We ran DFT (r2SCAN) on the (010) face of MgCdZn$_{2}$S$_{4}$ (space group Cm, No. 8) (9.8 Å thick) and found that its computed smallest direct gap is 2.946 eV. When a Zr substitutional on Nb (Zr$_{Nb}$) (site 4 of 6) in Nb$_{6}$AsP$_{5}$ (space group Cm, No. 8) (1-in-18 replacement) is calculated with DFT (PBE), the length of lattice vector a is 12.03 Å, the unit-cell edge length b is 3.379 Å, the c-axis length is 10.09 Å, the mean distance between the dopant and its 6 nearest neighbours is 2.621 Å and the relative variation of the volume per atom is 0.852 %. We ran MS2 on Al$_{3}$Ag (space group Pm-3m, No. 221) (remark: doubtful: it includes the strain energy of another functional's geometry) and found that its alloy formation energy referenced to the Fm-3m phases of silver and aluminum is 29.39 meV atom⁻¹. We ran DFT (PBEsol) on the (010) surface of HfZrO4 (space group P21/m) (5.4 Å film) and found that its computed energy gap is 2.91 eV.